DFT results

formula & space group & case & theory & remark & result \\
\hline
rhombohedral Cl6GeMnTl2 & R-3, #148 & - & DFT-r2SCAN & not the ground state & length of lattice vector a 7.260 Å; cell length c 17.42 Å \\
triclinic GaIn7S2Se6 & P1, #1 & neutral missing indium atom (site 4 of 7), 32-atom supercell, elemental reference states & r2SCAN+D3(BJ) & - & E_form 2.66 eV \\